Simulation summary

With r2SCAN+rVV10, we obtain for a surface Al atom (bonded to 6 Ni and 4 Al, and to O of the adsorbate; 0.1 Å above the adsorbate-free surface's top heavy atom; one of 2 alike) beside adsorbed atomic O on clean (110) surface of NiAl (surface coverage 1.08 nm⁻²) a shortest Al–Ni bond length of 2.45 Å, a length of the longest aluminum–nickel bond of 2.64 Å, a min. Al-Al bond distance of 2.85 Å, an Al-Al bond length (max) of 2.98 Å and a substrate–adsorbate bond distance d(Al–O) of 1.80 Å.